First-principles data

## Ru(CO)3(NH3)⁺ + CO + 2e⁻ channel in electron ionization of gas-phase Ru(CO)4(NH3)
PBE0-D3(BJ)//ωB97X-D3(BJ) results
remark: not checked against measurements
thermodynamic threshold (T = 0 K): 8.02 eV

## F⁺ fragment ion production via e⁻ + SiOF → SiO + F⁺ + 2e⁻ in the gas phase
PBE0-D3(BJ)//ωB97X-D3(BJ) results
remark: not checked against measurements
thermodynamic threshold (T = 0 K): 21.09 eV

## gas-phase dissociative ionization e⁻ + i-C3F7 → CF3CCF3 + F⁺ + 2 e⁻, parent molecule: heptafluoroisopropyl radical
PBE0-D3(BJ)//ωB97X-D3(BJ) results
remark: not checked against measurements
thermodynamic threshold (T = 0 K): 22.50 eV

## gas-phase dissociative electron attachment e⁻ + SiMe2I2 → SiMe2I + I⁻
r2SCAN-D4//ωB97X-D3(BJ) results
remark: not checked against measurements
thermodynamic threshold (T = 0 K): 0.17 eV

## the gas-phase dissociative ionization e⁻ + SiHFCl → SiFCl⁺ + H + 2 e⁻
r2SCAN-D4//ωB97X-D3(BJ) results
remark: not checked against measurements
thermodynamic threshold (T = 0 K): 11.92 eV

## the gas-phase dissociative ionization e⁻ + TiCl(OH)2 → Ti(OH)2 + Cl⁺ + 2 e⁻
r2SCAN-D4//ωB97X-D3(BJ) results
remark: not checked against measurements
thermodynamic threshold (T = 0 K): 18.00 eV

## MoO2 + S⁻ channel of DEA to gaseous MoO2S
CCSD(T)//ωB97X-D3(BJ) results
remark: not checked against measurements; some of this molecule's thresholds have a large triples correction
thermodynamic threshold (T = 0 K): 2.24 eV

## the gas-phase dissociative electron attachment e⁻ + ScF2 → ScF⁻ + F
B2GP-PLYP-D3(BJ)//ωB97X-D3(BJ) results
remark: not checked against measurements
thermodynamic threshold (T = 0 K): 5.73 eV

## dissociative electron ionisation of an isolated CF3CF2CHF2 molecule into CF3CF2CHF⁺, atomic fluorine and 2 outgoing electrons, parent molecule: 1,1,1,2,2,3,3-heptafluoropropane
r2SCAN-D4//ωB97X-D3(BJ) results
thermodynamic threshold (T = 0 K): 14.46 eV

## gas-phase ion-pair formation e⁻ + ZnCl(acac) → Zn(acac)⁺ + Cl⁻ + e⁻, acac: acetylacetonato
B2GP-PLYP-D3(BJ)//ωB97X-D3(BJ) results
remark: not checked against measurements
thermodynamic threshold (T = 0 K): 7.83 eV

## gas-phase dissociative ionization e⁻ + CF3C≡CF → CF3⁺ + C2F + 2 e⁻, parent molecule: tetrafluoropropyne
PBE0-D3(BJ)//ωB97X-D3(BJ) results
thermodynamic threshold (T = 0 K): 14.36 eV

## the gas-phase ion-pair formation e⁻ + MoCl(NH2) → Mo(NH2)⁺ + Cl⁻ + e⁻
CCSD(T)//ωB97X-D3(BJ) results
remark: not checked against measurements
thermodynamic threshold (T = 0 K): 7.66 eV

## gas-phase ion-pair formation e⁻ + InCl2(Me-amd) → InCl(Me-amd)⁺ + Cl⁻ + e⁻, Me-amd: N,N'-dimethylacetamidinato
B2GP-PLYP-D3(BJ)//ωB97X-D3(BJ) results
remark: not checked against measurements
thermodynamic threshold (T = 0 K): 6.86 eV

## Si(NH2)3 + Cl⁻ channel of DEA to gaseous SiCl(NH2)3
ωB97M-V//ωB97X-D3(BJ) results
remark: not checked against measurements
thermodynamic threshold (T = 0 K): 1.62 eV

## gas-phase dissociative ionization e⁻ + Ru(allyl)(CO) → Ru(CO) + allyl⁺ + 2 e⁻
CCSD(T)//ωB97X-D3(BJ) results
remark: not checked against measurements; some of this molecule's thresholds have a large triples correction
thermodynamic threshold (T = 0 K): 11.10 eV

## gas-phase dissociative electron attachment e⁻ + ZrCp(NMe2)3 → Zr(NMe2)3⁻ + Cp
r2SCAN-D4//ωB97X-D3(BJ) results
remark: not checked against measurements
thermodynamic threshold (T = 0 K): 3.81 eV

## gas-phase dissociative ionization e⁻ + InMe3(OMe2) → InMe3⁺ + Me2O + 2 e⁻
r2SCAN-D4//ωB97X-D3(BJ) results
remark: not checked against measurements
thermodynamic threshold (T = 0 K): 8.31 eV

## gas-phase dissociative electron attachment e⁻ + Pt(MeCp)Me2 → PtMe2 + MeCp⁻
r2SCAN-D4//ωB97X-D3(BJ) results
remark: not checked against measurements
thermodynamic threshold (T = 0 K): 0.72 eV

## the gas-phase dissociative ionization e⁻ + CClBr2I → CClBr2 + I⁺ + 2 e⁻
PBE0-D3(BJ)//ωB97X-D3(BJ) results
thermodynamic threshold (T = 0 K): 11.91 eV

## gas-phase ion-pair formation e⁻ + HfCl3(NHMe) → HfCl2(NHMe)⁺ + Cl⁻ + e⁻
r2SCAN-D4//ωB97X-D3(BJ) results
remark: not checked against measurements
thermodynamic threshold (T = 0 K): 8.65 eV

## gas-phase dissociative electron attachment e⁻ + Ru(acac)(CO)2 → Ru(CO)2⁻ + acac, acac: acetylacetonato
r2SCAN-D4//ωB97X-D3(BJ) results
remark: not checked against measurements
thermodynamic threshold (T = 0 K): 2.94 eV

## Mn(CO)2⁻ + CO⁺ ion-pair channel of gas-phase Mn(CO)3 under electron impact
r2SCAN-D4//ωB97X-D3(BJ) results
remark: not checked against measurements; a ground state's spin is unsure
thermodynamic threshold (T = 0 K): 14.27 eV

## gas-phase dissociative electron attachment e⁻ + AcOnBu → nBu⁻ + OAc, parent molecule: butyl acetate
ωB97M-V//ωB97X-D3(BJ) results
remark: not checked against measurements
thermodynamic threshold (T = 0 K): 3.89 eV

## fragmentation of a free Al(O2CH) molecule into Al⁺ + O2CH⁻ by inelastic electron scattering
r2SCAN-D4//ωB97X-D3(BJ) results
remark: not checked against measurements
thermodynamic threshold (T = 0 K): 7.99 eV